{"compound": "phosphorus", "space_group": "Amm2, orthorhombic", "method": "r2SCAN+rVV10", "average Bader volume of P [Å^3]": 21.4}
{"compound": "NbRh3Zn2", "space_group": "P4/mmm", "method": "r²SCAN", "average Bader volume of Nb [Å^3]": 12.2, "average Bader volume of Rh [Å^3]": 17.1, "average Bader volume of Zn [Å^3]": 11.2}